Simulation summary

Task: estimate the optB88-vdW//rev-vdW-DF2 result for the reaction SiH4* → SiH3* + H* on Si-terminated NiSi2(111) precovered with 1.7 PF3 per nm² (1.15 nm² cell) (remark: the same calculation in rev-vdW-DF2 missed its lab check on clean surfaces' barriers).
Answer: forward activation barrier from the adsorbed reactant 0.81 eV, ETS − E(gas-phase reactant) 0.50 eV and transition-state energy relative to that on the clean surface, both referenced to the gas phase -0.13 eV

Q: What does PBE0-D3(BJ)/SMD//B3LYP-D4 give for the aqueous cleavage of the Si-Ge bond of SiH2(GeH3)-GeH3 (a cluster model of SiGe) by HF (1 further explicit water, etchant at 1 mol/L, associative path) (remark: this method missed its lab check; no saddle was found, so a constrained structure stands in for it; in ωB97M-V/SMD it lies below a neighboring minimum, so is no barrier from that side)?
A: The G(TS1) − G(separated reactants) for Si–F bond formation with H transfer at 25 °C is 129.5 kJ mol⁻¹.

Q: What does optB86b-vdW on r2SCAN geometries give for Au diffusion via vacancies in Al₃Ni₂ [P3̄m1, trigonal] (on the Ni sublattice, in a pair with one Ni vacancy) (remark: the same calculation in r2SCAN missed its lab check; the whole cell distorts, so it may depend on the cell's size; an upper bound)?
A: The Ea for diffusion at constant cv is 2.51 eV.

Task: estimate the DFT-r2SCAN result for the CdS(111) surface [F4̄3m, cubic] (20.4 Å slab with stepped termination, surface cell a = 8.31 Å, b = 8.31 Å, γ = 60°) (remark: may depend on the slab's thickness; may be a surface state).
Answer: lowest of the 2 distinct vacuum-referenced ionization energies 5.35 eV and ionization potential, higher of its 2 distinct values 5.62 eV

Q: What does rev-vdW-DF2 give for the dissociation of adsorbed HCHO to adsorbed CH₂ and O on Rh(111) with 1.9 preadsorbed acetylacetonate ligands per nm² (1.57 nm² cell, acac: acetylacetonate) (remark: this method missed its lab check on clean surfaces' barriers; the clean surface's cell may differ in width)?
A: The transition-state energy relative to that on the clean surface, both referenced to the gas phase is 0.02 eV.

Task: estimate the DFT-HSE06 result for a La dopant on a Hf site (La_Hf) in HfO₄Si [I4₁/amd, tetragonal] (total magnetization (μB): 2 for q = +1, 1 for q = 0).
Answer: (+/0) level relative to the valence band maximum 0.34 eV and (+/0) level's depth below the conduction band minimum 6.90 eV

Q: What does transition-state theory on r2SCAN-D4//PBE0-D3(BJ) give for the gas-phase reaction Zr(OtBu)4 + HF → ZrF(OtBu)3 + tBuOH (remark: not checked against measurements; the saddle lies below the separated products; the reactants first form a complex; the barrier from the reactants' complex may be much higher; at the collision or kT/h limit)?
A: The log10 of the pseudo-first-order rate coefficient (s⁻¹) at 200 °C under 100 Pa of the co-reactant is 6.9.

Q: What does r2SCAN ΔSCF on r2SCAN+rVV10 geometries give for a Cl atom (in C2H3Cl2HfO2; bonded to Hf; one of 2 alike) of the adsorbed product of the step O-HfCl3* + AcOH → O-HfCl2(OAc)* + HCl (earlier: HfCl4 binds at O-H and loses Cl as HCl) on α-cristobalite SiO2(101) with 4.9 single silanols per nm² (coverage 0.61 per nm²) (remark: not checked against measurements; the product may have lower forms)?
A: The ΔBE(Cl 2p3/2) vs. Cl bonded to Hf in HfCl₄(g) is -1.38 eV, the ΔBE_initial(Cl 2p3/2) vs. Cl bonded to Hf in HfCl₄(g) is -0.82 eV and the screening contribution to the Cl 2p3/2 binding energy shift with respect to Cl bound to Hf in gaseous HfCl₄ is -0.56 eV.